[revTPSS] cubic YPtSb (yttrium platinum antimonide) (space group F-43m, cubic), type: ZrBeSi: relative energy of the ZrBeSi-type form = 120 meV per atom
[r2SCAN] full-Heusler Ni2MnSn: magnetic moment = 1.11 μB/atom [experimental value: saturation moment per atom = 1.01 μB (L21)]
[diffusion Monte Carlo on cohesion (with LDA's fixed nodes)] monoclinic Rb2K(CO3)F (space group C2, monoclinic): cohesive energy by diffusion Monte Carlo = 4.57 eV per atom
[evGW0 from r2SCAN] Li4P2O7 (space group P-1): least direct gap by evGW0 = 10.02 eV
[r2SCAN] triclinic Li8Ti4O11 (space group P1, triclinic): formation energy = -2.72 eV/atom
[r2SCAN] orthorhombic SrZnO2 (strontium zinc oxide) (space group Pnma, orthorhombic), (012) facet: surface energy = 1.10 J/m2
[r2SCAN+rVV10] orthorhombic Se2I2 (diselenium diiodide) (space group Aea2, orthorhombic), (011) facet: surface energy = 0.18 J/m2
[r2SCAN+rVV10] half-Heusler ZrCoBi: bulk modulus = 135 GPa
[r2SCAN] tetragonal MnFe7 (space group I4/mmm, tetragonal), (114) facet: work function = 4.67 eV
[HSE06] cubic Gd3InO6 (space group Ia-3, cubic): largest atomic moment = 6.87 μB, magnetisation = 0.00 T, lead of parallel spins over the best other order = -3 meV per magnetic atom
[PBEsol+DMFT at 600 K with a fixed double counting, paramagnetic] tetragonal PrMnCoSi2 (space group I-4m2, tetragonal), double counting: fixed, bands: pbesol, kelvin: 600 (remark: 4f levels left out; 4f moments left out): paramagnet's gap by DMFT = 0.0 eV, paramagnet's largest lasting local moment along one axis by DMFT = 2.46 μB, largest instantaneous local moment along one axis by DMFT = 2.92 μB
[HSE06] Sr3Zr2O7 (space group Cmcm): calculated band gap = 5.08 eV
[HSE06] monoclinic Rb2AsCl5 (space group P21/c, monoclinic): calculated least direct gap = 4.38 eV
[r2SCAN] TmMn4Si2 (space group Cmmm), (041) surface: surface energy = 1.55 J/m2
[r2SCAN] trigonal Ta3Mn7FeAl (space group P3m1, trigonal), (01-11) facet: surface energy = 2.32 J/m2
[r2SCAN] LiNbO2 (space group P63/mmc), element: Li: mean binding energy of the Li = 3.13 eV, mean voltage for removing all the Li = 3.13 V, swelling with the Li, against the emptied crystal = -0.2 %, energy above rivals with all the Li removed = 360 meV per atom